DFT results

[r2SCAN] erbium zirconium antimonide (ErZrSb) (I4/mmm) (remark: 4f levels left out): theoretical band gap Eg = 0.00 eV